DFT results

alpha-beryllium oxide, Be vacancy (V_Be), lowest-energy configuration for each charge state / DD-r2SCAN (remark: not checked against measurements) / (0/1-) acceptor level above the valence band: 2.98 eV / pressure coefficient of the (0/-1) charge transition level with respect to the valence band edge: 3 meV/GPa / ∂(E_CBM − ε(0/-1))/∂P: 48 meV/GPa
silicon, C–N complex (C_Si–N_i), charge +1, Cs symmetry, atom: the defect's N, with 3 Si as neighbours / r²SCAN / Einstein frequency along the stiffest axis (all other atoms fixed): 770 cm⁻¹ / Einstein wavenumber along the intermediate principal axis (all other atoms fixed): 678 cm⁻¹ / ν̃_E (softest axis, all other atoms fixed): 287 cm⁻¹
freestanding (111)-oriented cubic fluorite CeO2 (Fm-3m) film 5 cation layers thick, 1 O removed per 51 Å² of each surface, with 2 F added in place of each / r2SCAN+rVV10 (remark: not checked against measurements) / average bond length d of surface F atoms with 1 cation neighbor: 2.05 Å / ⟨q_Bader⟩ for surface F coordinated by 1 cation: -0.65 e / ⟨dM–F⟩ for surface μ_3-F: 2.51 Å / mean Bader charge qB of μ_3-F at the surface: -0.79 e / ⟨dM–O⟩ for surface μ_3-O: 2.29 Å / mean Bader charge qB of μ_3-O at the surface: -1.14 e
Al–O bond scission in Al(OH)2(H2O)-OAl(OH)2(H2O), a molecular model of Al2O3, via acidic hydrolysis with H3O⁺ in water, with 3 extra water molecules treated explicitly, 1 mol L⁻¹ etchant, via hydrolysis / ωB97M-V/SMD//B3LYP-D4 (remark: this method missed its lab check; includes the metal's uptake of water; the metal may hold too few waters; forms with a further bridge, which can be much lower, were left out) / complexation free energy at 25 °C (reactant complex minus separated reactants): -46.8 kJ/mol / activation free energy ΔG‡ for breaking the Al-O bond at 25 °C (referenced to infinitely separated reactants): 8.1 kJ/mol / ΔGPC relative to isolated reactants (T = 25 °C): -7.1 kJ/mol
a-HfO2 (6.7 OH/nm²), HfCl4 adsorbed on a full inhibitor layer of bis(dimethylamino)dimethylsilane (bound by SiMe2(NMe2)2 + H* → SiC4H12N* + C2H7N; 1.7 per nm²), less one molecule per cell,, A = 1.19 nm² per cell / transition-state theory on r2SCAN+rVV10 (remark: not checked against measurements; one patch of a glass that a learned potential made; with estimated vibrations) / Arrhenius E_des for intact molecular desorption at 250 °C: 2.18 eV / log10 of the prefactor of molecular desorption in s⁻¹ at 250 °C: 18.2 / common logarithm of k_des in s⁻¹ for the molecularly adsorbed species leaving intact at 150 °C: -7.8 / common logarithm of k_des in s⁻¹ for the molecularly adsorbed species leaving intact at 250 °C: -2.8 / common logarithm of k_des in s⁻¹ for the molecularly adsorbed species leaving intact at 350 °C: 0.6
gaseous Pb(OH)3, name: trihydroxolead / ωB97X-D3(BJ) / center-to-ligand Pb-O separation: 2.085 Å / smallest O–Pb–O valence angle: 105 degrees / ∠(O–Pb–O)_max: 106 degrees
H2O + GeH(GeH3)2(SiH3) → GeH4 + GeH(OH)(GeH3)(SiH3) (in water), non-ionized species at 1 mol·L⁻¹ in pure water, solvent not modeled explicitly / ωB97M-V/C-PCM//B3LYP-D4 (remark: checked against only a few measurements) / reaction free energy at 25 °C: 18.3 kJ/mol
interstitial H atom in the vicinity of the a-ZrO2/a-Al2O3 interface, z = 2.7 Å into a-Al2O3 (z = 0 at interface 1), nearest bonded atoms 1 O at q = +1 and 1 Al at q = -1 / HSE06 (remark: one site in one model; shallow levels aren't counted) / lowest-formation-energy charge state with the Fermi level at the valence band edge of amorphous ZrO2: 1 e / stable charge state at the CBM of amorphous ZrO2: -1 e
O-vacancy defect in an a-In-Zn-O film composition of In:Zn = 2:1 (atomic), mean over 3 sites with 4 In around the O site, Fermi level at the conduction band minimum, against ½O2 / HSE06 (remark: a learned potential made the glass; not checked against measurements; some of its traps are shallow in r2SCAN, and may ionise in a larger cell) / E_form, charge state 0: 2.97 eV
gaseous ZrClI, name: chloroiodozirconium / PBE0-D3(BJ)//ωB97X-D3(BJ) (remark: not checked against measurements) / adiabatic ionization energy (AIE): 7.08 eV
pre-reaction adduct in the vapor-phase ligand substitution TiBr4 + SiH3N(CH3)2 → Ti(N(CH3)2)Br3 + SiH3Br, calculated as a singlet / ωB97M-V//ωB97X-D3(BJ) (remark: not checked against measurements) / enthalpy at 298 K with respect to the infinitely separated reactants: -39.1 kJ/mol
zircon (ZrSiO4), Cu interstitial (Cu_i) / HSE06 (remark: a lower state may be missing; the carriers may be the host's own; a charge may not be stable; a further charge may be stable; this method missed its lab check) / highest thermodynamically stable charge state: 3 e / q_min (lowest stable charge state): -1 e
amorphous InGaZnO4, Zn atom (bonded to 5 O; 2.62 Å from the defect) at interstitial H (charge -1; as a hydroxyl; nearest metals Zn at 2.6 Å, Zn at 2.7 Å, In at 2.7 Å, Ga at 3.1 Å and Ga at 3.3 Å) / HSE06 on r2SCAN geometries (remark: such values missed their lab check; a learned potential made the glass; metals trap two of the electrons, and in HSE06 such forms are almost never as stable as charge +1; includes a lasting rearrangement of the glass) / C_Q (e²qQ/h) of ⁶⁷Zn: 19.6 MHz
amorphous In-Ga-Zn oxide (In:Ga:Zn = 1:3:6), O atom (bonded to 1 Ga and 3 Zn; 3.62 Å from the defect) at interstitial H (charge -1; as H on metal; nearest metals Zn at 1.6 Å, Zn at 1.7 Å, Zn at 2.7 Å, Zn at 3.0 Å and Zn at 3.0 Å) / r²SCAN (remark: not checked against measurements; a learned potential made the glass; usually not the lowest form at this charge; without the cell's charged background, about 0.2 eV higher per unit of positive charge; with the core hole its sign may differ) / O 1s binding energy shift in the initial-state approximation, relative to the O mean in the pristine film: 0.18 eV / initial-state O 1s core-level binding energy shift relative to the same atom in the defect-free structure: -0.11 eV
bare (001) surface of C54-TiSi2, surface Ti atom (bonded to 8 Si, and to Cl of the adsorbate; 0.1 Å above the adsorbate-free surface's top heavy atom) beside intact adsorbed HfCl4, θ = 0.64 nm⁻² / PBEsol ΔSCF on r2SCAN+rVV10 geometries (remark: its lab check passed, but had no case like this; the thin slab distorts; the surface is metastable, as it has a lower form; partly dissociated, with a bond stretched by over 18%; its calibration, in a metal, may not carry over) / binding energy Eb of the titanium 2p3/2 level with respect to the Fermi energy after calibration to one experimental line: 454.06 eV
Cu (Fm-3m), step along [001] on the (110) surface, unreconstructed, one layer high, from the vicinal (320) surface with terraces 6.3 Å wide, mean over the Cu atoms with 11 neighbours within 3.03 Å / PBEsol / atomic shift from the bulk-truncated position perpendicular to the vicinal plane (positive toward the vacuum): 0.04 Å / mean bond strain with respect to the bulk crystal: -0.3 % / centre of the occupied d band (εd − EF): -2.83 eV
gaseous C5H4 (SMILES [C]1C=CC=C1) / ωB97M-V//ωB97X-D3(BJ) (remark: not checked against measurements) / adiabatic EA: 1.71 eV
a-SiO2 (4.1 OH/nm²), reaction O-H* + Hf(OiPr)4 → O-Hf(OiPr)3* + iPrOH (Hf(OiPr)4 = tetraisopropoxohafnium) at a full inhibitor layer of bis(dimethylamino)dimethylsilane (bound by SiMe2(NMe2)2 + H* → SiC4H12N* + C2H7N; 2.1 per nm²), less one molecule per cell,, A = 1.45 nm² per cell / r2SCAN+rVV10 (remark: an unconfirmed saddle; one patch of a glass that a learned potential made; the reference layer relaxed to a lower form; the slab has a lower form) / shorter active H-O distance in the transition state: 1.14 Å / d_long(H-O) of the reacting pairs at the TS: 1.29 Å / shorter active Hf-O distance in the transition state: 2.09 Å / d_long(Hf-O) of the reacting pairs at the TS: 2.40 Å
amorphous oxide with a metal composition of In:Ga:Zn = 10:1:1, O atom (bonded to 3 In and 1 Zn; 3.14 Å from the defect) at interstitial H (charge +1; as a hydroxyl; nearest metals In at 2.5 Å, In at 2.6 Å, Zn at 2.8 Å, In at 3.1 Å and Ga at 3.3 Å) / r²SCAN (remark: not checked against measurements; a learned potential made the glass; without the cell's charged background, about 0.2 eV higher per unit of positive charge; with the core hole its sign may differ) / O 1s binding energy shift in the initial-state approximation, relative to the O mean in the pristine film: 0.48 eV / initial-state O 1s core-level binding energy shift relative to the same atom in the defect-free structure: 0.11 eV
(10-14) CoCl2, reaction Co(OCH3)* + Cl* → Co vacancy + CoCl(OCH3)(g) at a top Co atom (originally bonded to 5 Cl), surface area of 1.49 nm² per cell / rev-vdW-DF2//r2SCAN+rVV10 (remark: not checked against measurements) / E_des of the etch product: 2.18 eV
elementary step AlH(acac)* → AlH* + acac* over the Co(0001) slab, acac: acetylacetonate / rev-vdW-DF2 (remark: this method puts whole depositions too far uphill) / energy change of the surface reaction, each species adsorbed on its own: 1.30 eV
reaction Mo(CO)5(OH2)(g) + e⁻ → Mo(CO)5⁻(g) + H2O⁺(g) + e⁻ / B2GP-PLYP-D3(BJ)//ωB97X-D3(BJ) (remark: not checked against measurements) / thermochemical reaction threshold ΔE(0 K): 11.35 eV
4H-silicon carbide (P6_3mc, #186), P–vacancy complex (P_C–V_Si), Si on h and C on k, m = 0 μB at charge -1, m = 1 μB at charge -2, q = -2 in a metastable configuration / r²SCAN (remark: the same atoms are lower as another defect) / offset ΔQ of the potential energy curve minima for charge states -1 and -2: 1.79 amu^½ Å / ΔR_max between charge states -1 and -2: 0.25 Å
the reaction MoO((CH3)3CN)* → Mo((CH3)3CN)* + O* on Mo(111) / rev-vdW-DF2 (remark: this method puts whole depositions too far uphill) / energy change of the surface reaction, each species adsorbed on its own: 0.66 eV
hydroxylated α-Al2O3(0001), with 15.3 bridging OH per nm², ordered monolayer of the aminosilane C8H21NSi (O-H* + R-SiMe2(NMe2) → O-SiMe2R* + HNMe2, R = butyl), 3.41 molecules per nm², 2 per cell / optB88-vdW on rev-vdW-DF2 geometries (remark: this kind of calculation missed its lab check; such changes were mostly too negative) / coating-induced vacuum level shift without band bending: 0.43 eV
periodic stack of TiO2 and HfO2 (110) layers sharing one rutile lattice, alternating layers 1 and 3 cation planes thick, no external stress, space group Pm, ideal rutile setting with a ≤ b / LDA (remark: not checked against measurements; the cell is polar, so this may be a frozen ferroelectric's response; undoped rutile TiO2 comes out much too soft) / polarization estimated from nominal ionic charges: 9.4 μC/cm²
pair of neutral Cr and Ba atoms in vacuum, lowest-lying state found, measured from the free-atom dissociation limit / scalar-relativistic Hartree-Fock (remark: not checked against measurements) / E_int at R = 2.2 Å: 3.404 eV / E_int at R = 2.4 Å: 2.039 eV / E_int at R = 2.6 Å: 1.247 eV / E_int at R = 2.8 Å: 0.777 eV
Ge-Ge bond-breaking attack of HF2⁻(aq) on the GeH(GeH3)2-GeH3 cluster model of germanium, 1 M etchant, +3 explicit H2O, direct reaction, no adduct formed / ωB97M-V/C-PCM//B3LYP-D4 (remark: this method missed its lab check; ωB97M-V's barriers for Ge and SiGe are far above those from measured etch rates) / largest free energy barrier at 25 °C measured from the reactants or any preceding minimum: 161.8 kJ/mol / per-bond log10 TST rate (rate in s⁻¹) for 1 M etchant at T = 25 °C: -15.6
Mo guest atoms at the symmetric (11-24)[1-100] tilt boundary of hcp Ru, dopant on Ru site, 1.55 dopant atoms/nm² / PBEsol + Landauer transport (remark: the same calculation in r2SCAN missed its lab check on pure metals' clean boundaries; may not be converged) / RA_doped − RA_clean: -0.005 fΩ m² / resistance-area product: 0.736 fΩ m² / 1 − T̄ (T̄ = mean electron transmission probability): 56.3 % / Landauer conductance divided by cross-sectional area: 0.7656 ×10¹⁵ S/m²
Y(Hf) substitutional point defect at the 180° domain wall with (010) wall plane in FE orthorhombic Pca2_1 HfO2, defect of charge -1 at (0, 0, 0) in paraelectric parent coordinates, one per 53 Å² of wall, tetragonal pattern unreversed, polar layers unshifted, oxygen staying within its cation tetrahedron as the wall advances / LDA on r2SCAN+rVV10 geometries (remark: not checked against measurements; a well on the path isn't counted; uncorrected for its images' field, which can attract the wall) / highest overall energy barrier for domain-wall motion past the defect in the easier direction: 0.398 eV / overall DW propagation barrier across the defect site (harder direction): 0.430 eV
amorphous In2O3, O atom (bonded to 3 In; 3.83 Å from the defect) at interstitial H (charge -1; as a hydroxyl; nearest metals In at 2.6 Å, In at 2.7 Å, In at 2.8 Å, In at 2.8 Å and In at 3.1 Å) / r²SCAN (remark: not checked against measurements; a learned potential made the glass; it may ionize in a larger cell; metals trap two of the electrons, and in HSE06 such forms are almost never as stable as charge +1; includes a lasting rearrangement of the glass; without the cell's charged background, about 0.2 eV higher per unit of positive charge; with the core hole its sign may differ) / O 1s binding energy shift in the initial-state approximation, relative to the O mean in the pristine film: -0.45 eV / initial-state O 1s core-level binding energy shift relative to the same atom in the defect-free structure: -0.35 eV
CFBrI⁻ + I dissociation channel of electron attachment to an isolated CFBrI2 molecule / CCSD(T)//ωB97X-D3(BJ) (remark: not checked against measurements) / thermochemical reaction threshold ΔE(0 K): -0.63 eV